compound & symmetry & system & theory & lowest optical phonon frequency at Γ (imaginary shown as negative) [cm^-1] \\
\hline
titanium dioxide (TiO2) & P3221, trigonal & - & PBEsol & 12.65 \\
SnFe2SrO6 & P4/mmm, tetragonal & - & MACE-MPA-0 (machine-learned potential) & -171.4 \\
hafnium germanate (HfGeO4) & P-4m2, tetragonal & - & MACE-MPA-0 (machine-learned potential) & 37.36 \\
Nb2TaC3 & Immm, orthorhombic & - & MACE-MPA-0 (machine-learned potential) & 117.5 \\
PaBr4 & I41/amd & - & PBEsol & 11.29 \\
InTe & - & sheet, -1% biaxial strain in its plane & PW91 & 27.14 \\
Cu3F2Br4 & I4/mmm, tetragonal & - & PET-MAD-S 1.6 (machine-learned potential) & -35.96 \\
CuPt-ordered AlGaAs2 & - & uniaxial [0001] strain of +1.2% & PBEsol & 64.27 \\
Si3N2P2 & Pm, monoclinic & - & MACE-MPA-0 (machine-learned potential) & 60.01 \\
wurtzite indium antimonide & - & uniaxial [11-20] strain of +1.2% & PET-OMat-S (machine-learned potential) & 30.68 \\
Hf3Si3N8 & P-6, hexagonal & keeping the Ge3Si3N8 lattice & PET-OMat-S+D3(BJ) (machine-learned potential) & -443.4 \\
Zn2MgO3 & I-4m2, tetragonal & +2.4% biaxial strain in (001), no Poisson relaxation & SevenNet-l3i5 (machine-learned potential) & 121.2 \\
Cu2Ni & I4/mmm, tetragonal & +1.6% biaxial strain in (001), no Poisson relaxation & PBE & 145.7 \\
tetragonal palladium(II) fluoride & - & - & PBEsol & -30.39 \\
α-Ga2O3 & R-3c & - & PET-OMat-S (machine-learned potential) & 136.2 \\
copper(I) oxide (Cu2O) & Pn-3m, cubic & - & PBEsol+SOC & 67.91 \\
Ga2AgTi & P4/mmm, tetragonal & - & PET-OMat-S (machine-learned potential) & 106.2 \\
indium(III) sulfide (In2S3) & R-3m, rhombohedral & (0001) plane strained biaxially by +1.5% & PET-OMat-S+D3(BJ) (machine-learned potential) & -95.45 \\
AlScGa6N8 & C2/m & - & PET-OMat-S (machine-learned potential) & 103.1 \\
NiCoTe2 & P-3m1, trigonal & - & CHGNet 0.3.0 (machine-learned potential) & -86.82 \\
Ti4ZrN5 & R-3m, rhombohedral & - & PET-OMAD-S (machine-learned potential) & 125.4 \\
GaIn2As3 & Imm2, orthorhombic & - & revPBE & 53.22 \\
Y4As2S3 & P-6m2, hexagonal & - & PET-MAD-S 1.6+D3(BJ) (machine-learned potential) & 27.59 \\
rutile tin dioxide & P42/mnm, tetragonal & (110) plane strained biaxially by +2.4% & r2SCAN+D3(BJ) & 136.2 \\
Sc4Ir7Co & C2/m & - & MACE-MPA-0 (machine-learned potential) & 37.42 \\
Cd4S2SeTe & Pm, monoclinic & - & PBE+D3(BJ) & 24.97 \\
IrNiGeSi & Pmn21 & - & PET-OMat-S (machine-learned potential) & 83.03 \\
PTO (PbTiO3) & Pm-3m, cubic & under 8 GPa & PET-OMAD-S (machine-learned potential) & -103.0 \\
InScN2 & R-3m, rhombohedral & - & PW91 & 134.1 \\
AlNi2W & Fm-3m, cubic & - & PET-OMat-S (machine-learned potential) & 139.2 \\
Sn3Ag5Co4 & P3m1, trigonal & - & MACE-MPA-0 (machine-learned potential) & 32.91 \\
MgGeCS & Pmm2, orthorhombic & - & PET-MAD-S 1.6 (machine-learned potential) & 146.0 \\